DFT results

- SiC (space group P63mc), He occupying an interstitial site at a (5,3)-type triple Shockley fault lying in the (0001) plane, 4H polytype, Zhdanov stacking sequence running towards the silicon face, in the 0 charge state: PBEsol on rescaled r²SCAN geometries (VASP) (remark: not checked against measurements) segregation energy (on the lowest site in or beside the fault, negative if bound) -0.005 eV
- GaN (space group P63mc), Ga-site Ti at the (0001) ESF, charge state +1: DFT-r2SCAN (remark: not checked against measurements) segregation energy (on the site nearest the fault plane, negative if bound, from the side of the polar fault on which the guest's energy is lower) 0.165 eV, segregation energy (on the lowest site near the fault, negative if bound, from the side of the polar fault on which the guest's energy is lower) 0.044 eV
- TiN (space group Fm-3m), F substituting for N at the cation-centred (111) coherent twin boundary: DFT-r2SCAN (remark: not checked against measurements; the reference site may not be converged) segregation energy (on the site nearest the fault plane, negative if bound) -0.053 eV, change in the fault energy per 1% of sites (estimated for a dilute random solution) 1.0 mJ/m²
- Ge (space group Fd-3m), Ge-site P at the (111) ISF, charge state 0, with its electron or hole retained, as under heavy doping: PBEsol on rescaled r²SCAN geometries (VASP) (remark: not checked against measurements) segregation energy (on the site nearest the fault plane, negative if bound) -0.031 eV
- AlN (space group P63mc), Si on N's site at the inversion domain boundary of the type IDB* on (10-10), charge -1: PBEsol on r²SCAN geometries (remark: not checked against measurements) segregation energy (on the site nearest the fault plane, negative if bound) 0.029 eV, segregation energy (on the lowest site near the fault, negative if bound) -0.013 eV
- Ir (space group Fm-3m), Ru on Ir's site at the top of the slip by 1/6[11-2] on (111): RPBE on r²SCAN geometries (remark: not checked against measurements) segregation energy (on the site nearest the fault plane, negative if bound) 0.055 eV, segregation energy (on the lowest site near the fault, negative if bound) -0.035 eV
- RuAl (space group Pm-3m), Al-site vacancy at the (110)-plane antiphase boundary, R = 1/2[1-11], after in-plane sliding away from the ideal structure: DFT-r2SCAN (remark: not checked against measurements; the reference site may not be converged; this method probably overstates the magnetism) segregation energy (on the site nearest the fault plane, negative if bound) -0.862 eV
- iodine replacing one titanium atom 4.2 Å below the silicon-terminated (021) face of C49-TiSi2, axes a < c < b: rev-vdW-DF2 (remark: this method missed its lab check on pure metals; the real surface would probably be partly covered by its own adatoms; reference state: a host atom moved far off its site; reference state: metastable, as a structure with a displaced host atom lies over 1 eV lower) segregation energy (from the like site 4.5 Å deep, negative if this site is favored) 0.93 eV